| formula | symmetry | system | observed | method | calculated E_g [eV] |
|---|---|---|---|---|---|
| hexagonal nickel gallium telluride (Ni₃GaTe₂) | No. 194 | freestanding sheet, 1 layer thick | - | rVV10 | 0.00 |
| tetragonal W-Mn compound W₄Mn (100) surface | No. 87 | 6.9 Å thin film | - | HSE06 | 0.00 |
| rhombohedral yttrium gold oxide (YAuO₂) | No. 166 | (112̄0) facet, 12.4 Å thin film | - | HISS | 3.82 |
| monoclinic Mg₃SeTe₂ | No. 8 | - | - | rMS-RPBEl | 2.65 |
| tetragonal Mg₄SeSTe₂ | No. 82 | - | - | HSE06 | 3.26 |
| monoclinic Cd₄Mg₂SeS₄Te | No. 8 | - | - | HSE06 | 1.86 |
| orthorhombic copper indium aluminum sulfide (Cu₂InAlS₄) | No. 42 | - | - | SCAN | 0.88 |
| Y2CuAs2 | P63/mmc | (11-20) surface, 8.1 Å film | - | LDA | 0.00 |
| MgCdHgS3 | - | (010) film, about 8 Å thick ({100} on the underlying tetragonal axes), with Se for the outermost S | - | HISS | 2.45 |
| cubic neptunium nitride (001) surface | No. 225 | 9.6 Å thin film | bulk NpN (NaCl type, Fm-3m): band gap 0 eV (metallic, no gap) | LDA | 0.00 |
| quaternary Heusler SnCoRhMn | No. 216 | - | - | LDA | 0.00 |
| monoclinic Co-Pd-Au-Sn compound CoPdAu₂Sn₄ (010) surface | No. 12 | 10.3 Å thin film | - | PBEsol | 0.00 |
| V5Pd | C2/m | (110) surface, 11.4 Å film | - | HISS | 0.00 |
| triclinic SbAlTe₃ (001) surface | No. 2 | 21.5 Å thin film | - | revTPSS | 0.00 |
| monoclinic Ga₂In₂AgLi₂NaS₈ | No. 5 | - | - | r2SCAN | 2.30 |
| hexagonal Hf₄SbAs₂P (112̄0) surface | No. 187 | 3.8 Å thin film | - | HSE06 | 0.00 |
| AgPt3AlGa | Pmc21 | - | - | MS-B86bl | 0.00 |
| tetragonal sodium chromium oxide (Na₃CrO₄) | No. 121 | - | - | GAM | 0.00 |
| monoclinic Mo₂WSe₃Te₃ | No. 8 | freestanding sheet, 1 layer thick | - | HSE06+D3 | 1.82 |
| orthorhombic W-Mo-Ru-Ag compound WMoRu₅Ag | No. 38 | - | - | HSE06 | 0.00 |
| tetragonal yttrium iridium platinum silicide (YIrPtSi₂) | No. 129 | (100) facet, 6.1 Å thin film | - | HSE06 | 0.00 |
| PtCuAl | - | (110) film, about 8 Å thick, with Ni for the outermost Cu | - | HSE06 | 0.00 |
| triclinic BiLa₄Sb₂Te | No. 2 | - | - | PBEsol | 0.00 |
| orthorhombic sodium nickelate (100) surface | No. 59 | 11.2 Å thin film | - | r2SCAN+rVV10 | 0.00 |
| tetragonal Ta-Fe-Pt compound Ta₄FePt (101) surface | No. 124 | 5.9 Å thin film | - | HSE06 | 0.00 |
| tetragonal Co-Pt-Ni compound CoPtNi₃ | No. 107 | - | - | HISS | 0.00 |
| Ba2La2CoTe2O12 | R-3 | - | - | HSE06 | 4.11 |
| trigonal GaGeS₃ | No. 162 | - | - | M06-SX | 2.31 |
| Ti2Ta2Ru3Cu | R3m | (11-20) surface, 6.6 Å film | - | HSE06 | 0.00 |
| LaCuO3 | Pbcm | (110) surface, 7.6 Å film | - | HSE06 | 2.12 |
| tetragonal magnesium mercury zinc selenide (MgHg₂Zn₂Se₅) | No. 119 | (100) facet, 6.2 Å thin film | - | HISS | 2.33 |
| PbFCl-type PbFI | - | freestanding sheet, 1 layer thick | - | GW (G₀W₀@r2SCAN) | 4.04 |